Compound, Space group, Case, Method, Remark, Surface energy [J m⁻²]
Pd₄Au₄Ag(100), I4/mmm, 16.9 Å thick film, HSE06, doubtful: it includes the strain energy of another functional's geometry, 1.35
BaMnIrAs2, I-4m2, "(100) surface, 5.9 Å film", HSE06, not the ground state; doubtful: it includes the strain energy of another functional's geometry, 0.77
YMnSiN(100), P4/nmm, 3.6 Å thick film, vdW-DF2, doubtful: it includes the strain energy of another functional's geometry, 1.40
V3W2Al, P4/mmm, "(110) surface, 8.8 Å film", r2SCAN, -, 2.74